- AsNiSe (P2_13), (110) slab, terminated by 2 Se, with Ni2AsSe beneath: r²SCAN work function Φ 5.18 eV
- CoFe7 (Immm), (011) slab, Fe-terminated, with Fe, Fe, Fe, Fe, Fe and Co beneath: r²SCAN work function Φ 4.36 eV
- Y4PdAg2Ga (R-3m), (10-11) surface, ending in Y over Ag, Y and Ga: r²SCAN work function Φ 2.98 eV
- ThB4 (P4/mbm), (110) surface, ending in Th2B2 over B: r²SCAN work function Φ 2.96 eV
- As2BaPd2Y (P-3m1), (10-10) slab, PdAs-terminated, with BaY beneath: r²SCAN work function Φ 4.07 eV
- Ge6Mn6Sc (P6/mmm), (0001) slab, Ge-terminated, with 3 Mn beneath: r²SCAN work function Φ 4.59 eV
- Fe5Ni3 (Cmmm), (110) surface, ending in half a plane of FeNi over Fe: r²SCAN work function Φ 4.34 eV
- Cu2CdGeTe2Se2 (C2), (11-1) surface, ending in CdTeSe over Ge: r2SCAN+rVV10 work function Φ 5.33 eV
- Bi2FeTb6 (P-62m), (0001) slab, Tb3Bi2-terminated, with Tb3Fe beneath: r2SCAN+rVV10 work function Φ 3.35 eV
- CGeTi3 (Cmcm), (010) slab, terminated by 2 Ti, with Ti beneath: r²SCAN work function Φ 3.78 eV
- Mn4Pr3Sn4 (Immm), (100) slab, Mn4Pr3Sn4-terminated, with Mn4Pr3Sn4 beneath: r²SCAN work function Φ 3.88 eV
- HfIrSn (P-62m), (10-10) slab, Hf-terminated, with Ir beneath: r²SCAN work function Φ 4.13 eV
- Cu2ScSi2 (I4/mmm), (103) slab, Cu-terminated, with Si beneath: r²SCAN work function Φ 4.50 eV
- La2NiGa10 (I4/mmm), (101) surface, ending in Ga over Ni: r²SCAN work function Φ 3.99 eV
- Ruddlesden-Popper Cu2F7K3, (103) slab, F-terminated, with half a plane of K and CuF beneath: r²SCAN work function Φ 4.79 eV
- Ge2Ni3 (Pmma), (100) slab, NiGe2-terminated, with 2 Ni beneath: r²SCAN work function Φ 4.43 eV
- GdIn3 (Pm-3m), (111) surface, ending in GdIn3 over GdIn3: r²SCAN work function Φ 3.96 eV
- AuSmSn (P6_3mc), (10-10) slab, terminated by half a plane of Sm, with AuSn beneath: r²SCAN work function Φ 2.50 eV
- Ag3Ca5 (I4/mcm), (101) slab, Ca-terminated, with Ca and Ag beneath: r²SCAN work function Φ 2.70 eV
- AuNi2Y2 (Cmmm), (001) slab, Ni2Au-terminated, with 2 Y beneath: r²SCAN work function Φ 4.58 eV
- CNbTa (P3m1), (10-10) slab, Nb-terminated, with C beneath: r²SCAN work function Φ 3.23 eV
- B25Mg2 (P-4n2), (100) slab, terminated by half a plane of B, with Mg2B beneath: r²SCAN work function Φ 3.62 eV
- Fe4ScSi2 (Pnnm), (100) slab, Fe-terminated, with Fe and Si beneath: r²SCAN work function Φ 4.13 eV
- Ruddlesden–Popper Co3La4O10 (P2_1/c), (010) slab, terminated by half a plane of O, with O, pattern: 1 of 2 that end so beneath: r²SCAN work function Φ 4.67 eV